Ga$_8$ScSr in C2/m, No. 12 by PET-OMat-S (machine-learned potential) => lowest optical phonon at the zone centre (negative if imaginary) 40.57 cm⁻¹
ordered HgS$_{0.25}$Se$_{0.75}$ in Pm, No. 6 by SevenNet-0 (machine-learned potential) => lowest optical phonon at the zone centre (negative if imaginary) 10.62 cm⁻¹
ordered AlAs$_{0.5}$Sb$_{0.5}$ in R3m, No. 160, ε$_{biax}$ = +0.75% in the (0001) plane by PET-OMat-S (machine-learned potential) => lowest optical phonon at the zone centre (negative if imaginary) 59.23 cm⁻¹
nickel disilicide in Fm$\bar{3}$m, No. 225, (001)-plane biaxial strain: +2.4%, cell clamped out of plane by DFT (LDA) => lowest optical phonon at the zone centre (negative if imaginary) 280.4 cm⁻¹
AlGa$_2$As$_3$ in Imm2, No. 44, ε$_{biax}$ = +1% in the (001) plane by DFT-PBEsol => lowest optical phonon at the zone centre (negative if imaginary) 74.56 cm⁻¹
Sn6SSe2Te3 in C2/m by PET-OMat-S (machine-learned potential) => lowest optical phonon at the zone centre (negative if imaginary) -47.33 cm⁻¹
TiCrCN in P4/mmm by MACE-MPA-0 (machine-learned potential) (remark: not the ground state) => lowest optical phonon at the zone centre (negative if imaginary) 90.39 cm⁻¹
Zn$_3$CaO$_4$ in Amm2, No. 38 by WC => lowest optical phonon at the zone centre (negative if imaginary) 45.06 cm⁻¹
corundum-type indium sulfide by revPBE+D3(BJ) => lowest optical phonon at the zone centre (negative if imaginary) 56.38 cm⁻¹
Zn$_3$Au in P$\bar{6}$m2, No. 187 by MACE-MPA-0 (machine-learned potential) => lowest optical phonon at the zone centre (negative if imaginary) 55.20 cm⁻¹
Ga$_2$PdLi in Fm$\bar{3}$m, No. 225, ε$_{biax}$ = +0.8% in the (001) plane by DFT-PBEsol => lowest optical phonon at the zone centre (negative if imaginary) 144.0 cm⁻¹
PbCdSe2 in R-3m by DFT-PBEsol => lowest optical phonon at the zone centre (negative if imaginary) 62.85 cm⁻¹
trigonal In4TeSeS2 in P3m1 by PET-OMAD-S+D3(BJ) (machine-learned potential) => lowest optical phonon at the zone centre (negative if imaginary) 21.58 cm⁻¹
L10 iron platinum in P4/mmm, No. 123, ε$_{biax}$ = -0.8% in the (001) plane by SevenNet-0 (machine-learned potential) => lowest optical phonon at the zone centre (negative if imaginary) 96.19 cm⁻¹
ScMgKN$_2$ in P$\bar{4}$m2, No. 115, uniaxially strained by +1.6% along [001] by DFT-PBEsol => lowest optical phonon at the zone centre (negative if imaginary) 48.57 cm⁻¹
ZrSSe in C2/m, No. 12, uniaxially strained by -0.75% along [010] by GFN1-xTB (tight binding) (remark: doubtful: it relaxed to a cell whose proportions differ from the given one's by over 8%) => lowest optical phonon at the zone centre (negative if imaginary) 51.92 cm⁻¹
Al$_3$NPAs in P3m1, No. 156 by MACE-MPA-0 (machine-learned potential) => lowest optical phonon at the zone centre (negative if imaginary) 83.42 cm⁻¹
WC-type chromium monocarbide in P$\bar{6}$m2, No. 187, ε$_{biax}$ = -1% in the (0001) plane by DFT-PBE => lowest optical phonon at the zone centre (negative if imaginary) 553.9 cm⁻¹
magnesium titanate in Pm$\bar{3}$m, No. 221 by MACE-MPA-0+D3(BJ) (machine-learned potential) => lowest optical phonon at the zone centre (negative if imaginary) -215.5 cm⁻¹
rutile germanium dioxide, ε$_{biax}$ = +2.25% in the (110) plane by DFT-PBE => lowest optical phonon at the zone centre (negative if imaginary) 163.1 cm⁻¹
Pt$_2$Pd$_2$GeNi in Pmmm, No. 47 by SevenNet-l3i5 (machine-learned potential) => lowest optical phonon at the zone centre (negative if imaginary) 73.01 cm⁻¹
AlNi$_2$Co in R$\bar{3}$m, No. 166 by PET-OMat-S (machine-learned potential) => lowest optical phonon at the zone centre (negative if imaginary) 103.9 cm⁻¹
SrAs$_2$O$_6$ in P$\bar{3}$1m, No. 162, under 8 GPa by PET-OMat-S (machine-learned potential) => lowest optical phonon at the zone centre (negative if imaginary) 140.9 cm⁻¹
AlInCu$_2$O$_4$ in P2/m, No. 10 by MACE-MPA-0 (machine-learned potential) => lowest optical phonon at the zone centre (negative if imaginary) 91.03 cm⁻¹
TaSbO5 in P2/m by DFT-PBEsol => lowest optical phonon at the zone centre (negative if imaginary) -83.86 cm⁻¹
WNb in Cmmm, No. 65, under uniaxial strain of +1.5% in the [010] direction, other dimensions fixed by DFT-PBE => lowest optical phonon at the zone centre (negative if imaginary) 163.9 cm⁻¹
Pb2ZrTiO6 in P4/mmm by DFT-PBEsol => lowest optical phonon at the zone centre (negative if imaginary) -257.0 cm⁻¹
Al$_3$BiLa$_2$O$_9$ in P$\bar{3}$m1, No. 164 by DFT-PBE => lowest optical phonon at the zone centre (negative if imaginary) -115.2 cm⁻¹
In3P2As in P3m1 by GFN1-xTB (tight binding) => lowest optical phonon at the zone centre (negative if imaginary) 29.39 cm⁻¹
ZrHfS$_3$Se in P3m1, No. 156, ε$_{biax}$ = +2.4% in the (0001) plane by MACE-MPA-0+D3(BJ) (machine-learned potential) => lowest optical phonon at the zone centre (negative if imaginary) 21.72 cm⁻¹
Cd4Te3Se in P-43m by DFT-r2SCAN => lowest optical phonon at the zone centre (negative if imaginary) 36.16 cm⁻¹
vanadium(II) fluoride in P4$_2$/mnm, No. 136, ε$_{biax}$ = +0.5% in the (001) plane by MACE-MPA-0 (machine-learned potential) => lowest optical phonon at the zone centre (negative if imaginary) 72.24 cm⁻¹